First-principles data

Crystal & Symmetry & Case & Functional & Remark & Result \\
\hline
PbGe$_{2}$O$_{6}$ & P$\bar{3}$1m, #162 & - & HSE06 & - & calculated bandgap energy 1.76 eV \\
copper scandium oxide (CuSc$_{3}$O$_{6}$) & Ibca, #73 & - & r2SCAN & - & density 4.26 g/cm^3; signed distance to the hull of all other phases (positive above) 101 meV atom⁻¹; cohesive energy 6.25 eV per atom \\
La8YGa7O24 & R-3 & (01-12) surface & r2SCAN & - & γ$_{surf}$ 1.14 J m-2 \\
lithium protactinium oxide (LiPa$_{3}$O$_{8}$) & Pm$\bar{3}$m, #221 & - & HSEsol & - & calculated direct gap E$_{g}$^dir 4.40 eV; density 9.44 g/cm^3; signed distance to the hull of all other phases (positive above) -34 meV atom⁻¹ \\
silver copper rhenium chloride (AgCuReCl$_{6}$) & P2$_{1}$, #4 & - & HSE06 & - & calculated bandgap energy 2.27 eV \\
PtSbAs & Pnma & (100) surface & r2SCAN & - & work function Φ 5.09 eV \\
Bi$_{3}$B$_{4}$Br$_{5}$ (010) & P1, #1 & - & r2SCAN+rVV10 & perhaps lowered by a distortion & γ$_{surf}$ 0.33 J m-2 \\
CsS$_2$Se$_3$Ta$_2$TeW & Amm2 & - & r2SCAN & - & shear modulus 20 GPa; elastic modulus 50 GPa \\
cesium yttrium copper selenide (Cs$_{5}$Y$_{6}$CuSe$_{12}$) & P321, #150 & - & r2SCAN+rVV10 & - & cell volume per atom 31.8 A^3/atom \\
Cs$_{11}$La$_{13}$N$_{2}$Se$_{3}$S$_{20}$ & Pm, #6 & - & r2SCAN & - & bulk modulus B 36 GPa \\
Hf$_{2}$SbAs & Amm2, #38 & - & r2SCAN & - & bulk modulus B 114 GPa \\
Rb3Sr2TaO6 & C2/m & - & DD-RSH-CAM with spin-orbit coupling & - & calculated difference between the lowest direct and fundamental band gaps (E$_{dir}$ − E$_{g}$) in DD-RSH-CAM 0.02 eV \\
NaBi$_{3}$O$_{3}$SICl & Pmma, #51 & - & r2SCAN+rVV10 & - & net spin moment 0.00 μB/atom \\
LiIrO3 & C2/m & - & r2SCAN & - & shear modulus 33 GPa; elastic modulus 90 GPa \\
LaNiZn intermetallic & Pnma, #62 & - & r2SCAN & - & net spin moment 0.00 μB/atom \\
Mn2Si & I4/mmm & - & r2SCAN & - & maximum on-site magnetic moment 2.70 μ_B; saturation magnetization 0.00 T; absolute spin polarisation at the Fermi level 0.00 %; FM stabilisation energy against the most favourable competing order -122 meV per magnetic atom \\
gadolinium niobium oxide (GdNb$_{2}$O$_{6}$) & P$\bar{1}$, #2 & - & r2SCAN & - & cell volume per atom 13.8 A^3/atom \\
wurtzite BAs & P63mc & (10-10) surface & HSE06, as a correction to r2SCAN+rVV10 & - & IP (HSE06) 4.88 eV; E$_{vac}$ − E$_{CBM}$ (HSE06, most stable face) 3.11 eV \\
Mg5Zn2O7 & Pmmn & - & derived from a search for surface states (r2SCAN) & may differ on a face or cut of like energy & semilocal E$_{g}$(surface)/E$_{g}$(bulk) 93 % \\
scandium zirconium sulfide (Sc$_{4}$Zr$_{9}$S$_{24}$) & C2/m, #12 & - & r2SCAN+rVV10 & - & formation energy from the elements -1.88 eV per atom \\
lanthanum tin oxide (La$_{3}$SnO$_{6}$) & R$\bar{3}$, #148 & - & HSE06 & - & calculated direct gap E$_{g}$^dir 3.43 eV \\
PdAlTe2 & I-42d & (101) surface & r2SCAN+rVV10 & - & γ$_{surf}$ 0.22 J m-2 \\
SrRh$_{2}$Bi$_{2}$ intermetallic & P4/nmm, #129 & (102) surface plane & r2SCAN+rVV10 & - & work function Φ 3.58 eV \\
scandium tantalum mercury carbide (Sc$_{2}$Ta$_{3}$Hg$_{2}$C$_{4}$) & P6$_{3}$/mmc, #194 & - & r2SCAN & - & net spin moment 0.00 μB/atom \\
zinc tin oxide (ZnSn$_{3}$O$_{7}$) & P$\bar{1}$, #2 & - & r2SCAN & - & shear modulus 74 GPa; elastic modulus 194 GPa \\
CaAgAsS3 & P213 & - & HSE06 & - & calculated direct gap E$_{g}$^dir 3.74 eV \\
Mg24Pt16Zn9 & R3m & neutral Pt vacancy, Pt-rich & PBEsol & - & formation energy 0.12 eV \\
Mg2InPN4 & I-42m & (102) surface & r2SCAN+rVV10 & - & valence band maximum below the vacuum level 4.77 eV \\
Y$_{4}$N$_{2}$SF$_{2}$ & R$\bar{3}$m, #166 & - & r2SCAN & - & net spin moment 0.00 μB/atom \\
GeSi$_{5}$C$_{6}$ & P31m, #157 & - & r2SCAN+rVV10 & - & shear modulus 194 GPa; elastic modulus 452 GPa \\
LaZr$_{35}$ intermetallic & P$\bar{6}$m2, #187 & - & PBEsol & - & shear modulus 32 GPa; elastic modulus 87 GPa \\
Zr$_{6}$Si$_{2}$B & P$\bar{6}$2m, #189 & - & r2SCAN & - & net spin moment 0.00 μB/atom \\